Simulation summary

ordered Sn0.1Ge0.7Si0.2 (No. 160), +0.75% biaxial strain parallel to (0001) / PBE / energy difference ΔE with respect to the unstrained lattice 0.993 meV atom⁻¹ / mean in-plane normal stress in the tension-positive convention 1.027 GPa